Computed values

| crystal | space group | functional | B0 [GPa] |
|---|---|---|---|
| trigonal intermetallic AuInSn2 | #164 | PET-OMAD-S (machine-learned potential) | 47 |
| monoclinic Tl2BiSbTe4 | #12 | PET-OMat-S (machine-learned potential) | 27 |
| tetragonal cadmium zinc selenide CdZnSe2 | #115 | DFT (PBEsol) | 59 |
| trigonal TiTa2C2Si | #164 | MACE-MPA-0 (machine-learned potential) | 185 |
| tetragonal barium strontium niobium oxide BaSrNb2O6 | #123 | MACE-MPA-0 (machine-learned potential) | 163 |
| cubic intermetallic MoRu3 | #221 | r²SCAN+rVV10 | 327 |
| hexagonal Co5Ni2SiGe3 | #187 | PET-OMat-S (machine-learned potential) | 170 |
| Ru4GeSi3 | R3 | PET-MAD-S 1.6+D3(BJ) (machine-learned potential) | 166 |
| trigonal tantalum tungsten chromium carbide TaWCrC | #164 | PET-OMat-S (machine-learned potential) | 195 |
| monoclinic Ta5ZrC3Si3 | #8 | SevenNet-0 (machine-learned potential) | 195 |
| PbSnO2 | P4mm | DFT (LDA) | 43 |
| tetragonal Mo2SiN | #123 | PET-OMat-S (machine-learned potential) | 210 |